First-principles data

Crystal, System, Theory, Remark, Result
SiF/Ir(211), -, optB88-vdW//rev-vdW-DF2, the same calculation in rev-vdW-DF2 missed its lab check, E_f [HF(g)/SiH4(g)/H2(g) reference] -3.89 eV
interstitial F in amorphous In-Ga-Zn oxide (In:Ga:Zn = 2:1:1), "at a site where it rests at charge -1 as a fluoride ion, with F bonded to In at 2.14 Å, In at 2.22 Å, Fermi level at the conduction band minimum, against ½F2", DD-PBE0, a learned potential made the glass; not checked against measurements; one site in one model, "defect formation energy, q = -1 -3.61 eV"
CH2C(C)CCHCHC/Ru(0001), -, rev-vdW-DF2, this method missed its lab check, formation energy w.r.t. CH4(g) + H2(g) 6.70 eV
Cl on O's site in amorphous Ga-Zn oxide (Ga:Zn = 1:2), "at an O site originally bonded to Zn at 1.90 Å, Zn at 1.92 Å, Zn at 1.95 Å, Zn at 2.04 Å, Fermi level at the conduction band minimum, against ½Cl2 and ½O2", r²SCAN, a learned potential made the glass; not checked against measurements; one site in one model; includes a lasting rearrangement of the glass, "defect formation energy, q = +1 1.26 eV"
an O vacancy in amorphous InGaZnO4 of low density (5.53 g/cm³), "mean over 3 sites with 1 In + 1 Ga + 1 Zn around the O site, Fermi level at the conduction band minimum, against ½O2", HSE, a learned potential made the glass; not checked against measurements, "defect formation energy, q = +2 4.19 eV"
interstitial H in amorphous In-Zn oxide (In:Zn = 1:5), "mean over sites, Fermi level at the conduction band minimum, against ½H2", DD-PBE0, "a learned potential made the glass; not checked against measurements; some of its traps are shallow in r2SCAN, and may ionise in a larger cell", "defect formation energy, q = -1 0.52 eV"
an O vacancy near the interface of Al2O3 on Al0.25Ga0.75N(0001), "2.9 Å into the amorphous Al2O3 from interface 2, the N face, (000-1), of Al0.25Ga0.75N against Al2O3, at a site bonded to 3 Al, Fermi level at the VBM of Al0.25Ga0.75N, against O2 molecules", HISS, one site in one model; not checked against measurements, formation energy (q = +1) 4.14 eV; formation energy (q = 0) 6.19 eV
CH2CHC adsorbed at the Al-terminated γ-TiAl(110) surface, -, rev-vdW-DF2, this method missed its lab check, formation energy w.r.t. CH4(g) + H2(g) 3.08 eV